First-principles data

| formula | symmetry | method | result |
|---|---|---|---|
| Y3CBi | P4/mbm | r²SCAN | nearest neighbours (Y–C) 2.46 Å; nearest neighbours (Y–Bi) 3.31 Å |
| Sc3Ir2Sn3 | P-62m | r²SCAN | nearest neighbours (Sc–Ir) 2.80 Å; nearest neighbours (Ir–Sn) 2.86 Å |
| NaAcMo2O8 | I-4 | r²SCAN | nearest neighbours (Mo–O) 1.77 Å; nearest neighbours (Ac–O) 2.57 Å; nearest neighbours (Na–O) 2.57 Å |
| V2HfNa3S6 | C2/m | r²SCAN | nearest neighbours (V–S) 2.46 Å; nearest neighbours (Hf–S) 2.53 Å; nearest neighbours (Na–S) 2.79 Å |
| ordered Sr1.5Ca0.5NI | Cm | r2SCAN+rVV10 | nearest neighbours (Ca–N) 2.49 Å; nearest neighbours (Sr–N) 2.61 Å; nearest neighbours (Sr–I) 3.32 Å |
| Ni2BaGe2 | C2/m | r²SCAN | nearest neighbours (Ni–Ge) 2.31 Å; nearest neighbours (Ba–Ni) 3.34 Å |
| Ir2Co13 | P-1 | r²SCAN | nearest neighbours (Co–Co) 2.45 Å; nearest neighbours (Co–Ir) 2.52 Å |
| Zn3Au2Sc2 | C2/m | r²SCAN | nearest neighbours (Zn–Zn) 2.45 Å; nearest neighbours (Au–Zn) 2.61 Å; nearest neighbours (Sc–Au) 2.84 Å |
| La3Ni2Rh7 | R-3m | r²SCAN | nearest neighbours (Ni–Rh) 2.51 Å; nearest neighbours (Rh–Rh) 2.65 Å; nearest neighbours (La–Ni) 3.07 Å; nearest neighbours (La–Rh) 3.08 Å |
| PtY6Te3Se2 | C2/m | r2SCAN+rVV10 | nearest neighbours (Y–Pt) 2.78 Å; nearest neighbours (Y–Se) 2.87 Å; nearest neighbours (Y–Te) 3.07 Å |
| SnPd2Mg | P4/mmm | r²SCAN | nearest neighbours (Mg–Pd) 2.80 Å; nearest neighbours (Pd–Sn) 2.80 Å |
| CeSr2Cs3O6 | C2/m | r²SCAN | nearest neighbours (Ce–O) 2.26 Å; nearest neighbours (Sr–O) 2.57 Å; nearest neighbours (Cs–O) 3.01 Å |
| CdAgKS2 | P2/c | r2SCAN+rVV10 | nearest neighbours (Ag–S) 2.34 Å; nearest neighbours (Cd–S) 2.61 Å; nearest neighbours (K–S) 3.19 Å |
| IrNaRb2O6 | Fm-3m | r²SCAN | nearest neighbours (Ir–O) 1.84 Å; nearest neighbours (Na–O) 2.38 Å; nearest neighbours (Rb–O) 2.99 Å |
| SnPtBa | C2/m | r²SCAN | nearest neighbours (Pt–Sn) 2.66 Å; nearest neighbours (Ba–Pt) 3.12 Å |
| InAgScLa | F-43m | r²SCAN | nearest neighbours (La–Ag) 3.22 Å; nearest neighbours (La–In) 3.22 Å; nearest neighbours (Sc–Ag) 3.22 Å |